DFT results

[r2SCAN] InAlN2 in #166, Sn at the In position, 25% Sn-doped: lattice constant a = 3.090 Å, lattice constant c = 15.46 Å, mean distance from the doped site to its 6 nearest neighbours = 2.334 Å, change in volume per atom = 2.068 %
[PBE] Si4Ge3C in #215: density of states within about 0.4 eV of the Fermi level = 0.100 states/eV per atom